low-density amorphous InGaZnO₄ (5.53 g/cm³), Ga atom (bonded to 4 O; 3.72 Å from the defect) at interstitial H (charge +1; as a hydroxyl; nearest metals Zn at 2.5 Å, Zn at 2.5 Å, In at 2.8 Å, Zn at 3.4 Å and In at 3.5 Å) by DFT (r2SCAN) (remark: not checked against measurements; a learned potential made the glass; without the cell's charged background, about 0.2 eV higher per unit of positive charge; with the core hole its sign may differ) -> initial-state chemical shift of the Ga 1s binding energy from its mean in the defect-free film 0.41 eV, initial-state Ga 1s core-level shift (CLS) from the same atom's binding energy in the pristine structure 0.10 eV